single Ta-for-W substitution 5.1 Å under the terminating Si plane of tetragonal WSi2(112) by RPBE on rescaled rev-vdW-DF2 geometries (remark: the same calculation in rev-vdW-DF2 missed its lab check on pure metals) → substitution energy E_sub (Ta on the W site, elemental solid reference states) -0.06 eV
Ru in place of one Rh atom in the top plane of the Rh(111) surface by rev-vdW-DF2 (remark: this method missed its lab check on pure metals) → substitution energy E_sub (Ru on the Rh site, elemental solid reference states) 0.29 eV, E_seg (vs. equivalent site 4.3 Å deep, negative when this site is preferred) 0.27 eV
Al substituting for one Si atom in the top layer of the Co/Si-terminated CoSi2(110) surface by RPBE on rescaled rev-vdW-DF2 geometries (remark: the same calculation in rev-vdW-DF2 missed its lab check on pure metals) → substitution energy E_sub (Al on the Si site, elemental solid reference states) 0.03 eV, E_seg (vs. equivalent site 3.8 Å deep, negative when this site is preferred) -0.01 eV
N in place of one Ta atom 3.3 Å below the N-terminated ε-TaN(10-11) surface, nitrogen relaxes away from the ideal site by RPBE on rescaled rev-vdW-DF2 geometries (remark: the same calculation in rev-vdW-DF2 missed its lab check on pure metals) → ΔE for host + NH3(g) → host with N in place of one Ta + 3/2 H2(g) + Ta(s) 5.83 eV
As in place of one Mo atom 0.7 Å below the stepped Mo(321) surface by rev-vdW-DF2 (remark: this method missed its lab check on pure metals) → ΔE for host + AsH3(g) → host with As in place of one Mo + 3/2 H2(g) + Mo(s) -2.38 eV, E_seg (vs. equivalent site 4.0 Å deep, negative when this site is preferred) -2.02 eV
Pt in place of one Si atom 3.5 Å below the Ni-terminated δ-Ni2Si(100) surface, axes b < a < c by RPBE on rescaled rev-vdW-DF2 geometries (remark: the same calculation in rev-vdW-DF2 missed its lab check on pure metals; the clean slab may be magnetic) → substitution energy E_sub (Pt on the Si site, elemental solid reference states) 1.95 eV
O in place of one Cu atom 1.8 Å below the Cu(100) surface, O relaxes off the site by BEEF-vdW on rescaled rev-vdW-DF2 geometries (remark: the same calculation in rev-vdW-DF2 missed its lab check on pure metals; metastable, as the impurity lies over 1 eV lower away from the site) → energy to replace one copper atom with oxygen, using gaseous H2O minus H2 as the source and solid copper as the sink 2.51 eV, E_seg (vs. equivalent site 5.4 Å deep, negative when this site is preferred) -0.06 eV
one C atom replacing one Si atom 3.1 Å under the Si-terminated (011) face of PtSi, unit cell with b < a < c, C leaves the site during geometry optimization by r²SCAN+rVV10 on rescaled rev-vdW-DF2 geometries (remark: the same calculation in rev-vdW-DF2 missed its lab check on pure metals) → formation energy of substitutional C at the Si site with respect to CH4(g) − 2 H2(g) and Si(s) 5.44 eV, E_seg (vs. equivalent site 5.1 Å deep, negative when this site is preferred) 0.26 eV
W in place of one Pt atom 4.6 Å below the Pt(111) surface by rev-vdW-DF2 (remark: this method missed its lab check on pure metals; run without spin, though it may be magnetic) → substitution energy E_sub (W on the Pt site, elemental solid reference states) -1.92 eV
Si_Al defect in the first atomic plane of the Al-terminated (001) facet of θ-CuAl2 by r²SCAN+rVV10 on rescaled rev-vdW-DF2 geometries (remark: the same calculation in rev-vdW-DF2 missed its lab check on pure metals) → substitution energy E_sub (Si on the Al site, elemental solid reference states) 0.28 eV, E_seg (vs. equivalent site 4.7 Å deep, negative when this site is preferred) -0.31 eV
P in place of one Mo atom 2.4 Å below the Si-terminated hexagonal MoSi2(10-11) surface, P relaxes off the site by BEEF-vdW on rescaled rev-vdW-DF2 geometries (remark: the same calculation in rev-vdW-DF2 missed its lab check on pure metals; metastable, as a structure with a displaced host atom lies lower) → ΔE for host + PH3(g) → host with P in place of one Mo + 3/2 H2(g) + Mo(s) 2.89 eV, E_seg (vs. equivalent site 4.6 Å deep, negative when this site is preferred) -1.31 eV
Ag in place of one Ru atom in the top plane of the Ru(0001) surface by RPBE on rescaled rev-vdW-DF2 geometries (remark: the same calculation in rev-vdW-DF2 missed its lab check on pure metals) → substitution energy E_sub (Ag on the Ru site, elemental solid reference states) 0.15 eV, E_seg (vs. equivalent site 4.2 Å deep, negative when this site is preferred) -1.59 eV
Mo on Ta's site in amorphous Ta4N5, mean over sites by PBEsol on r²SCAN geometries (remark: not checked against measurements; a learned potential made the glass) → substitutional energy with respect to bulk molybdenum and bulk tantalum 1.34 eV
Pt in place of one Ti atom 4.7 Å below the Si-terminated C54-TiSi2(111) surface, axes a < b < c by rev-vdW-DF2 (remark: this method missed its lab check on pure metals; the clean surface is partly reconstructed) → substitution energy E_sub (Pt on the Ti site, elemental solid reference states) 1.43 eV
one Mo atom replacing one Si atom 0.4 Å under the Si-terminated (10-12) face of NbSi2 by rev-vdW-DF2 (remark: this method missed its lab check on pure metals) → substitution energy E_sub (Mo on the Si site, elemental solid reference states) 2.27 eV, E_seg (vs. equivalent site 4.1 Å deep, negative when this site is preferred) 0.06 eV
single Si-on-Co antisite defect 3.0 Å under the CoSi(100) surface with Co/Si termination by BEEF-vdW on rescaled rev-vdW-DF2 geometries (remark: the same calculation in rev-vdW-DF2 missed its lab check on pure metals; the clean slab may be magnetic; metastable, as a structure with a displaced host atom lies lower) → Si-on-Co substitutional formation energy E_form with chemical potentials from the elemental solids (Co ferromagnetic) 2.09 eV
ferromagnetic Ni(111) slab with one Ge-for-Ni substitution 2.0 Å below the surface by rev-vdW-DF2 (remark: this method missed its lab check on pure metals) → Ge-on-Ni substitutional formation energy E_form with chemical potentials from the elemental solids (Ni ferromagnetic) -0.85 eV, E_seg (vs. equivalent site 4.0 Å deep, negative when this site is preferred) -0.02 eV
Al_W in W(110) (site depth 4.4 Å) by r²SCAN+rVV10 on rescaled rev-vdW-DF2 geometries (remark: the same calculation in rev-vdW-DF2 missed its lab check on pure metals) → substitution energy E_sub (Al on the W site, elemental solid reference states) 0.06 eV
Zn_Si in NiSi(111) (Ni/Si-terminated, site depth 2.5 Å), lattice constants ordered b < a < c by rev-vdW-DF2 (remark: this method missed its lab check on pure metals) → substitution energy E_sub (Zn on the Si site, elemental solid reference states) 0.78 eV, E_seg (vs. equivalent site 4.9 Å deep, negative when this site is preferred) 0.12 eV
Al-terminated Al3Ti(110) with one Ti atom 4.0 Å below the surface replaced by Zn by rev-vdW-DF2 (remark: this method missed its lab check on pure metals) → substitution energy E_sub (Zn on the Ti site, elemental solid reference states) 1.71 eV
Cu_Al in RhAl(110) (Al/Rh-terminated, site depth 4.3 Å) by BEEF-vdW on rescaled rev-vdW-DF2 geometries (remark: the same calculation in rev-vdW-DF2 missed its lab check on pure metals) → substitution energy E_sub (Cu on the Al site, elemental solid reference states) 1.74 eV
S_Pd in Pd(100) (site depth 3.9 Å) by rev-vdW-DF2 (remark: this method missed its lab check on pure metals) → energy to replace one palladium atom with sulfur, using gaseous H2S minus H2 as the source and solid palladium as the sink -0.10 eV
N_Ti in Ti(0001) (site depth 4.5 Å), nitrogen relaxes away from the ideal site by RPBE on rescaled rev-vdW-DF2 geometries (remark: the same calculation in rev-vdW-DF2 missed its lab check on pure metals; magnetic, but relaxed without spin) → ΔE for host + NH3(g) → host with N in place of one Ti + 3/2 H2(g) + Ti(s) -0.06 eV
P_Al in RuAl(110) (Al/Ru-terminated, site depth 4.2 Å) by BEEF-vdW on rescaled rev-vdW-DF2 geometries (remark: the same calculation in rev-vdW-DF2 missed its lab check on pure metals) → ΔE for host + PH3(g) → host with P in place of one Al + 3/2 H2(g) + Al(s) -0.21 eV